Computed values

According to r²SCAN, KGaF$_{4}$ (Cmcm, no. 63) has a formation enthalpy of -3.03 eV per atom.